Calculated properties

At the rev-vdW-DF2 level, the band of the Si-N stretch of N bonded to two C and Si (mixed with the motion of the slab's own bonds; one mode per cell) at the reacting site after the step Si-H* + Hf(NEtMe)4 → Si-NEtMe* + HfH(NEtMe)3 on dimerized Si(100) slab (2×1 reconstruction, one terminal H per dimer atom) (in-plane cell area of 1.2 nm²) (remark: not checked against measurements; the product may have lower forms) shows an infrared intensity I_⊥ (per cell, field perpendicular to the surface plane) of 6.5 km/mol.

According to DFT-PBEsol, the band of the O-H stretch of hydrogen-bonded OH bonded to two Al (the 4th highest in wavenumber of 4 such; one mode per cell) at the reacting site before the step O-H* + O-MoF5* → (O)2MoF4* + HF (earlier: MoF6 binds at O-H and loses F as HF) on hydroxylated (0001) surface of α-Al2O3 at a bridging OH coverage of 15.3 nm⁻² (in-plane cell area of 1.4 nm²) (remark: not checked against measurements; rough, from few k-points) has an IR intensity per cell summed over both in-plane directions of 740 km/mol.

According to DFT-PBEsol, the band of the antisymmetric As-H stretch of AsH2 bonded to Ge (one mode per cell) at the reacting site after the step AsH3(g) + H* → AsH2* + H2(g) (at a surface Ge atom) on Ge(111):H (in-plane cell area of 1.2 nm²) (remark: not checked against measurements; the product may have lower forms) has an infrared intensity I_⊥ (per cell, field perpendicular to the surface plane) of 0.0 km/mol.

At the DFT-PBEsol level, the band of the C-C stretch of CH bonded to two C and Hf (mixed with the bend of CH bonded to two C and Hf; the 2nd highest in wavenumber of 3 such; 6 modes per cell) at the reacting site after the step O-H* + Hf(MeCp)2Me(OMe) → O-Hf(MeCp)2(OMe)* + CH4 on α-cristobalite SiO2(101) with a single-silanol density of 4.9 nm⁻² (in-plane cell area of 1.6 nm²) (remark: not checked against measurements; the product may have lower forms; rough, from few k-points) shows an IR intensity per cell summed over both in-plane directions of 21 km/mol.

At the DFT-PBEsol level, the band of the umbrella of CH3 bonded to N (mixed with the antisymmetric deformation of CH3 bonded to N; the lower in wavenumber of 2 such; one mode per cell) at the reacting site after the step SiMe3(NMe2) → SiMe3* + NMe2* on bare AlN(10-10) (in-plane cell area of 0.9 nm²) (remark: not checked against measurements; the product may have lower forms; rough, from few k-points) shows an IR intensity per cell summed over both in-plane directions of 5.0 km/mol.

At the rev-vdW-DF2 level, the band of the rock of CH3 bonded to N (mixed with the rock of CH3 bonded to C; twist of CH2 bonded to C and N; the highest in wavenumber of 3 such; one mode per cell) at the reacting site after the step Hf(NEtMe)4 → Hf(NEtMe)3* + NEtMe* on clean β-Si3N4(0001) slab (in-plane cell area of 1.5 nm²) (remark: not checked against measurements; the product may have lower forms) shows an infrared intensity I_⊥ (per cell, field perpendicular to the surface plane) of 2.4 km/mol.

According to rev-vdW-DF2, the band of the bend of OH bonded to two Hf (the higher in wavenumber of 2 such; one mode per cell) at the reacting site before the step Mo(CO)6 → Mo(CO)5* + CO on hydroxylated (-111) face of monoclinic-phase HfO2 with singly coordinated OH at 2.3 nm⁻² and bridging OH at 2.3 nm⁻² (in-plane cell area of 1.3 nm²) (remark: not checked against measurements) has an infrared intensity I_⊥ (per cell, field perpendicular to the surface plane) of 0.2 km/mol.